Computed values

CoGa<sub>2</sub>Al<sub>6</sub> (space group Immm, no. 71) by PBEsol => bulk modulus B 86 GPa
RbCrVCl<sub>6</sub> (space group P312, no. 149), (11-20) facet, 12.4-Å-thick slab by r2SCAN+rVV10 (remark: doubtful: it includes the strain energy of another functional's geometry) => surface energy 0.4 J/m2
brownmillerite dicalcium aluminate, point defect Ag<sub>Ca</sub>, 1/8 substitution by r2SCAN => total magnetic moment per cell 1 μ_B, maximum atom-resolved spin moment 0.405 μ_B
Au2Cu (space group I4/mmm), (001) surface, 22.9 Å film by HSEsol+SOC => computed energy gap 0.0 eV
Ba<sub>2</sub>CuO<sub>3</sub> (space group Immm, no. 71), point defect Br<sub>O</sub> (next to 2 Cu), 1/15 substitution by PBEsol => average DOS within approximately ±0.4 eV of the Fermi level 0.121 states/eV per atom
Cr<sub>3</sub>PtN (space group R-3m, no. 166) by PBEsol+DMFT (remark: not the ground state) => maximum PM-phase persistent d-shell moment 0.905 μ_B, largest equal-time local magnetic moment of any d shell 2.245 μ_B
MgNb<sub>2</sub>Ir<sub>2</sub> (space group P4/mbm, no. 127), (1 0 0) facet, 3.8-Å-thick slab by r2SCAN => surface energy 2.4 J/m2
HfSnPtSe<sub>6</sub>, point defect Pb<sub>Sn</sub> in a sheet, 1/4 substitution by HISS => VBM depth below vacuum 6.6 eV
FeCoPt<sub>2</sub> (space group Cm, no. 8) by r2SCAN (remark: doubtful: this method may have relaxed the cell to another structure than the given one) => average DOS within approximately ±0.4 eV of the Fermi level 0.569 states/eV per atom, electron spin polarization in an energy window around E<sub>F</sub> -50.19 %, maximum atom-resolved spin moment 3.279 μ_B
RbScHgBr6 (space group P312), (11-20) surface, 3.5 Å film by r2SCAN => surface energy 0.1 J/m2
Ti2RhSi2 (space group C2/m) by vdW-DF2 => average DOS within approximately ±0.2 eV of the Fermi level 0.765 states/eV per atom
Ni2Fe2Co2Pd (space group Pm) by PBEsol => ρ<sub>calc</sub> 9.460 g/cm³, average nearest-neighbor distance ⟨d<sub>NN</sub>⟩ 2.476 Å, a 4.366 Å, unit-cell edge length b 2.539 Å, lattice constant c 14.45 Å, conventional-cell β 96.24 degrees
Ba<sub>5</sub>P<sub>4</sub> (space group Cmce, no. 64), point defect Ge<sub>P</sub> (next to 1 P), 1/16 substitution by r2SCAN => total magnetic moment per cell 1 μ_B, maximum atom-resolved spin moment 0.189 μ_B
AgBS2 (space group R3c) by r2SCAN => E<sub>f</sub> -0.4 eV per atom
PtAuAg<sub>2</sub> (space group C2/m, no. 12), (0 1 0) facet, 8.5-Å-thick slab by PBEsol => surface energy 1.5 J/m2
Rb<sub>2</sub>MgCdF<sub>6</sub> (space group Fm-3m, no. 225), neutral point defect F<sub>i</sub>, 30-atom host supercell, chemical potentials taken from the elemental phases by r2SCAN+D4 (remark: doubtful: it includes the strain energy of another functional's geometry) => formation energy E<sub>f</sub> 0.9 eV
gold(I) iodide (space group Fddd, no. 70) by r2SCAN+rVV10 => a 8.915 Å, unit-cell edge length b 9.548 Å, lattice constant c 12.85 Å
InGa<sub>2</sub>NAs<sub>2</sub> (space group Imm2, no. 44) by LDA => E<sub>f</sub> -0.2 eV per atom
TiTaAl<sub>4</sub> (space group Cmcm, no. 63), point defect Sc<sub>Ti</sub>, 1/6 substitution by LDA (remark: doubtful: it includes the strain energy of another functional's geometry) => energy of substitution -0.1 eV
baddeleyite-type TaNO, point defect Hf<sub>Ta</sub>, 1/8 substitution by r2SCAN (remark: doubtful) => energy of substitution 0.4 eV
Ir<sub>2</sub>Co<sub>3</sub>Ag (space group P3m1, no. 156), (11-20) facet, 8.0-Å-thick slab by r2SCAN => surface energy 2.2 J/m2
Fe5Pt2Pd2Ni (space group P4mm), (110) surface, 7.5 Å film by HSE12 => average DOS within approximately ±0.2 eV of the Fermi level 0.225 states/eV per atom, electron spin polarization in an energy window around E<sub>F</sub> -4.24 %, maximum atom-resolved spin moment 3.596 μ_B
Ca2MgPt4Ge3 (space group C222), Cu substituting for Pt (site 2 of 3), 1 in 12 by r2SCAN => energy of substitution 0.9 eV
Ti<sub>2</sub>ZrMoC<sub>4</sub> (space group R3m, no. 160), point defect Lu<sub>Zr</sub>, 1/4 substitution by PBEsol => average DOS within approximately ±0.4 eV of the Fermi level 0.273 states/eV per atom
Ru<sub>4</sub>SeCl<sub>9</sub>Br<sub>2</sub> (space group Pmm2, no. 25), well-separated dopants by r2SCAN+D3(BJ)-ATM => average DOS within approximately ±0.4 eV of the Fermi level 0.620 states/eV per atom
Y<sub>6</sub>As<sub>5</sub>Bi (space group C2/m, no. 12), (0 1 0) facet, 12.4-Å-thick slab by r2SCAN => work function 3.7 eV
La4HfAs5 (space group I4), (100) surface, 4.7 Å film by PBEsol => surface energy 1.1 J/m2
Pt4Pd3Al (space group C2/m) by optB88-vdW => average DOS within approximately ±0.4 eV of the Fermi level 0.941 states/eV per atom
Co3Cu (space group P4/mmm), neutral Co vacancy (next to 8 Co and 4 Cu), 32-atom cell by r2SCAN => average DOS within approximately ±0.4 eV of the Fermi level 0.740 states/eV per atom, electron spin polarization in an energy window around E<sub>F</sub> -64.94 %, total magnetic moment per cell 41.77 μ_B, maximum atom-resolved spin moment 1.956 μ_B
VGaO2 (space group R-3m), (11-20) surface, 4.1 Å film by PBEsol => work function 3.7 eV
Li<sub>2</sub>TaNbO<sub>6</sub> (space group Pmm2, no. 25), neutral point defect Nb<sub>Ta</sub>, 40-atom supercell by r2SCAN50 => computed max. energy gap near E<sub>F</sub> 6.721 eV, computed electronic gap between occupied and empty levels 6.721 eV
body-centered cubic vanadium, point defect Ag<sub>V</sub>, 1/54 substitution by r2SCAN+rVV10 => average DOS within approximately ±0.4 eV of the Fermi level 1.483 states/eV per atom